DFT results

Crystal	Space group	Method	Bulk modulus [GPa]
Sr6V9O2S22	P-1	DFT-r2SCAN	51
FeCo2Pd6	C2/m	DFT-r2SCAN	176
La3Ga4Sn2	C2/m	DFT-r2SCAN	64
La2Ga2Al	C2/m	DFT-r2SCAN	57
Cu4Al3	R-3	DFT-r2SCAN	142
Fe2Pd4Au3	C2/m	DFT-r2SCAN	169
Ca(BF4)2	C2/m	DFT-r2SCAN	12
WMoRuRh	Pmmm	DFT-r2SCAN	307